First-principles data

| formula | symmetry | method | lowest Γ-point phonon frequency excluding acoustic modes (imaginary reported as negative) [1/cm] |
|---|---|---|---|
| SnSi4Ge2C | Cm | r2SCAN | 41.57 |
| MoSi5C6 | P3m1 | GFN1-xTB (tight binding) | 83.41 |